DFT results

SrMgMnPt2 [I-4m2] by PET-OMat-S (machine-learned potential) (remark: not the ground state) => formation energy from the elements -0.61 eV per atom
Y4Hf3ZrAs4 [C2/m, #12] by HSE => formation energy from the elements -1.06 eV per atom
K2GeClBr3 [Immm, #71] by HSE => formation energy from the elements -1.40 eV per atom
KCuO [Cmcm, #63] by GGA-PBEsol => formation energy from the elements -0.97 eV per atom
CuAl4InO8 [R3m] by r²SCAN => formation energy from the elements -2.57 eV per atom
Cu2Al2Se3S [C2, #5] by rev-vdW-DF2 (remark: doubtful: it includes the strain energy of another functional's geometry) => formation energy from the elements -0.71 eV per atom
LaNiGa3 [I4mm, #107] by AM05 => formation energy from the elements -0.65 eV per atom
BaIn2AgZn [I4mm, #107] by r²SCAN => formation energy from the elements -0.38 eV per atom